## NbW2CrN2 (space group P4mm)
hybrid DFT (HSE06) results
magnetic moment per atom: 0.27 μ_B/atom

## Ba2BiPd4Sn3 (space group C222), Ga substituting for Sn (5-fold site), substitution level 1/9
DFT (r2SCAN) results
density of states N(E) averaged over approximately E_F ± 0.4 eV: 0.458 states/eV per atom

## Ti5Se4 (space group I4/m), Y substituting for Ti (12-fold site), 1 in 15
r2SCAN+D3(BJ) results
density of states N(E) averaged over approximately E_F ± 0.4 eV: 0.766 states/eV per atom

## O8TiV2W (space group Cmmm), Nb substituting for vanadium, substitution level 1/4
hybrid DFT (HSE06) results
density of states N(E) averaged over approximately E_F ± 0.4 eV: 0.021 states/eV per atom
spin polarization ratio near the Fermi energy: 45.07 %
net μ_spin per cell: 8 μB
maximum local spin moment: 2.188 μB

## CoNi5 (space group P4/mmm)
DFT (r2SCAN) results
density of states N(E) averaged over approximately E_F ± 0.2 eV: 1.082 states/eV per atom
spin polarization ratio near the Fermi energy: -73.67 %
maximum local spin moment: 1.916 μB

## GeSSe3Zr (space group Cmc21)
r2SCAN+D3(BJ) results
theoretical largest eigenvalue gap in the neighborhood of the Fermi level: 0.900 eV
theoretical E_LUMO − E_HOMO: 0.900 eV

## K2PbSeTe (space group P21/m)
hybrid DFT (HSE06) results
mean shortest distance from Pb to any other atom: 2.680 Å

## AlPtTh (space group P-62m), (10-10) surface, 12.5 Å slab
DFT (r2SCAN) results
⟨d_NN⟩: 2.769 Å
film thickness measured between the outermost atomic centers: 11.35 Å
closest atom–atom distance: 2.599 Å

## HfNiRhSn (space group F-43m), (110) surface, 9.0 Å slab
DFT (r2SCAN) results
workfunction: 4.16 eV

## CaLa2Mg (space group P4mm), (110) surface, 10.4 Å slab
hybrid DFT (HSE06) results
remark: doubtful: it includes the strain energy of another functional's geometry
surface energy per unit area: 0.65 J/m²

## RuSn4Zn (space group I4/mcm), neutral Zn on the Ru site, 24-atom simulation cell, with respect to the elemental phases
hybrid DFT (HSE06) results
remark: doubtful: it includes the strain energy of another functional's geometry
energy of formation: 3.31 eV

## CdK2O2 (space group Pbcn), Sr substituting for K, substitution level 1/16
TASK results
theoretical largest eigenvalue gap in the neighborhood of the Fermi level: 2.939 eV
theoretical E_LUMO − E_HOMO: 0.000 eV

## PdRhSc2 (space group P4/mmm)
DFT (PBEsol) results
bulk elastic modulus: 136 GPa

## CHf2 (space group R-3m)
DFT (r2SCAN) results
volume per atom: 16.3 Å3/atom

## Ga2In2SSe3 (space group P3m1), Cl substituting for Se (site 4 of 6), dopant: Cl, 16.7%
rVV10 results
theoretical E_LUMO − E_HOMO: 0.000 eV

## As4Ga6PSb (space group Cm), neutral As monovacancy (site 4 of 4), 36-atom supercell
DFT (r2SCAN) results
mean outward relaxation of the nearest neighbours around the defect: -0.177 Å
maximum change in position of a host atom: 0.919 Å

## Al2Sc (space group P6/mmm), (11-20) surface, 6.7 Å slab
hybrid DFT (HSE06) results
density of states N(E) averaged over approximately E_F ± 0.2 eV: 0.512 states/eV per atom

## Cd4S4SeZn (space group Imm2), Ag substituting for Cd (site 4 of 4), substitution level 1/12
r2SCAN+D3(BJ)-ATM results
substitution energy E_sub: 2.31 eV

## InMg5 (space group Cmmm), neutral Mg on the In site, 36-atom supercell
hybrid DFT (HSE06) results
density of states N(E) averaged over approximately E_F ± 0.4 eV: 0.393 states/eV per atom

## GeS4Se4SiSn2 (space group P-1)
MS1 results
remark: doubtful: it includes the strain energy of another functional's geometry
enthalpy of formation: -0.27 eV/atom

## Mn3Sb2 (space group R-3m), (10-11) surface, 17.9 Å slab
DFT (PBEsol) results
remark: doubtful
⟨d_NN⟩: 2.549 Å
film thickness measured between the outermost atomic centers: 17.08 Å
closest atom–atom distance: 2.425 Å

## SbY2 (space group P4/nmm)
DFT-LDA results
remark: doubtful: it includes the strain energy of another functional's geometry
enthalpy of formation: -0.91 eV/atom

## AuBa2 (space group I41/amd), Zn substituting for Au, substitution level 1/8
DFT (r2SCAN) results
substitution energy E_sub: 1.71 eV

## GaIn2Se3 (space group C2/m), Pb substituting for Ga, substitution level 1/6
MACE-MPA-0+D3(BJ) (machine-learned potential) results
substitution energy E_sub: 0.49 eV

## N3ScZr2 (space group P-3m1)
TM results
density of states N(E) averaged over approximately E_F ± 0.2 eV: 0.266 states/eV per atom

## Al3Fe2Mn (space group P4/mmm)
DFT (PBEsol) results
density of states N(E) averaged over approximately E_F ± 0.2 eV: 0.922 states/eV per atom
spin polarization ratio near the Fermi energy: -68.45 %
G_H: 99.66 GPa
VRH Young's modulus: 251.4 GPa
elastic stiffness constant C11: 257.6 GPa
elastic stiffness constant C12: 132.0 GPa

## Ag3Pt5Rh (space group Fmm2)
LDA (VWN) results
density of states N(E) averaged over approximately E_F ± 0.4 eV: 1.236 states/eV per atom

## CuFeGe3Mn (space group Imma)
PET-OMat-S (machine-learned potential) results
bulk elastic modulus: 118 GPa

## C2GaGeTa4 (space group P-6m2), (11-20) surface, 4.7 Å slab
DFT (r2SCAN) results
remark: doubtful
density of states N(E) averaged over approximately E_F ± 0.2 eV: 0.332 states/eV per atom

## GaMgN4PZn (space group Pc)
DFT (r2SCAN) results
bulk elastic modulus: 184 GPa

## DyGeTi, thin (001)-oriented layer, ca. 8 Å thick
DFT (PBEsol) results
workfunction: 2.84 eV

## W2SSe2Te (space group P3m1), neutral W vacancy (next to 3 Se and 3 Te), 24-atom cell, from the pure elements
mBEEF results
remark: doubtful: it includes the strain energy of another functional's geometry
energy of formation: 3.26 eV